Calculated properties

monoclinic zirconia [#14], defect pair of Nb on the Zr site and Si on the Zr site (Nb_{Zr}–Si_{Zr}), charge 0, spin 1/2, about C1 symmetry, nucleus: O with 3 Zr at 2.13 to 2.21 Å and 1 Nb at 2.24 Å, 2.24 Å from the atom with the most spin
functional: r2SCAN on HSE06 geometries
remark: in a test radical the isotropic part was over 25% off the all-electron value
a_iso(¹⁷O): -0.47 MHz
anisotropic ¹⁷O hyperfine coupling constant b (A∥ = a + 2b): -2.12 MHz

zinc oxide, Mo on the Zn site (Mo_{Zn}), charge +3, spin 1/2, about Cs symmetry, nucleus: O with 3 Zn at 1.95 to 1.98 Å and 1 Mo at 2.16 Å, 2.16 Å from the atom with the most spin
functional: PBEsol on HSE06 geometries
a_iso(¹⁷O): 1.69 MHz
anisotropic ¹⁷O hyperfine coupling constant b (A∥ = a + 2b): -1.61 MHz
N↑ − N↓ in the atom's Voronoi cell: 0.018 electrons

α-Al2O3 [R-3c], Ge on Al's site next to Y on Al's site, charge 0, spin 1/2, about C3 symmetry, nucleus: O with 4 Al at 1.83 to 1.99 Å, 4.19 Å from the atom with the most spin, mean of 3 alike
functional: DFT-HSE06
remark: this charge is never the stable one
a_iso(¹⁷O): -5.39 MHz
anisotropic ¹⁷O hyperfine coupling constant b (A∥ = a + 2b): -0.75 MHz
electric quadrupole interaction constant eQV_zz/h of O-17: 2.19 MHz
η_EFG: 0.69
N↑ − N↓ in the atom's Voronoi cell: 0.005 electrons
net s-electron spin within the atom's projector augmented-wave sphere: 0.001 electrons

monoclinic HfO2 [P21/c], N on O's site next to Nb on Hf's site, charge +1, spin 1/2, on the O site with 3 Hf at a mean 2.08 Å, about C1 symmetry, nucleus: O with 3 Hf at 2.17 to 2.27 Å and 1 Nb at 2.20 Å, 2.85 Å from the atom with the most spin
functional: DFT-HSE06
remark: this charge is never the stable one
a_iso(¹⁷O): -7.88 MHz
anisotropic ¹⁷O hyperfine coupling constant b (A∥ = a + 2b): -3.87 MHz
electric quadrupole interaction constant eQV_zz/h of O-17: -1.70 MHz
η_EFG: 0.55
N↑ − N↓ in the atom's Voronoi cell: 0.022 electrons
net s-electron spin within the atom's projector augmented-wave sphere: 0.001 electrons

HfZrO4 [Pc], Si on Hf's site next to interstitial O, polar orthorhombic phase, Hf and Zr in alternate (001) planes, charge -1, spin 1/2, about C1 symmetry, nucleus: O with 1 Si at 1.75 Å, 1 O at 1.98 Å and 2 Zr at 2.14 to 2.29 Å, part of the defect and with the most spin
functional: DFT-HSE06
remark: this charge is never the stable one
a_iso(¹⁷O): -74.3 MHz
anisotropic ¹⁷O hyperfine coupling constant b (A∥ = a + 2b): -81.9 MHz
N↑ − N↓ in the atom's Voronoi cell: 0.483 electrons
net s-electron spin within the atom's projector augmented-wave sphere: 0.012 electrons
PAW-sphere p spin population of the atom: 0.423 electrons

α-quartz silica [#154], defect pair of B on the Si site and Na at an interstitial site (B_{Si}–Naᵢ), charge +1, spin 1/2, about C1 symmetry, nucleus: O with 1 B at 1.36 Å and 1 Si at 1.61 Å, 2.8 Å from the atom with the most spin
functional: r2SCAN on HSE06 geometries
remark: not fully relaxed; in a test radical the isotropic part was over 25% off the all-electron value
a_iso(¹⁷O): -4.27 MHz
anisotropic ¹⁷O hyperfine coupling constant b (A∥ = a + 2b): -4.67 MHz